Simulation summary

When monoclinic Sc8Ni2Ru (space group #12) is calculated with hybrid DFT (HSE06), the computed energy band gap is 0.0 eV.